WCoSi [Pnma, #62], (100) surface plane, 6.0 Å thin film by DFT (PBE) → density of states within about 0.2 eV of the Fermi level 0.709 states/eV per atom
Li2ZnGe [F-43m, #216], (110) surface plane, 10.8 Å thin film by PBE+D3(BJ) → density of states within about 0.2 eV of the Fermi level 0.151 states/eV per atom
MoReS4 [Pmma, #51], two-dimensional (2D) nanosheet, 2L by PBE+D3(BJ) → density of states within about 0.2 eV of the Fermi level 0.465 states/eV per atom
1T-TaS2 [P-3m1] by r2SCAN+D3(BJ) → density of states within about 0.2 eV of the Fermi level 0.504 states/eV per atom, mean Fermi velocity 5.324 10⁵ m/s
FeCo2Si [Fm-3m] by DFT (PBE) (remark: doubtful) → density of states within about 0.2 eV of the Fermi level 0.827 states/eV per atom, spin polarisation near the Fermi level -55.94 %
LuBa2Cu3O6 [P4/mmm, #123], (101) surface plane, 7.2 Å thin film by DFT (r2SCAN) → density of states within about 0.2 eV of the Fermi level 0.404 states/eV per atom
LuIn3 [Pm-3m, #221], (111) surface plane, 10.4 Å thin film by revPBE+D3(BJ) (remark: doubtful) → density of states within about 0.2 eV of the Fermi level 0.475 states/eV per atom
HfNbC2 [Pmmn, #59] by DFT (r2SCAN) → density of states within about 0.2 eV of the Fermi level 0.293 states/eV per atom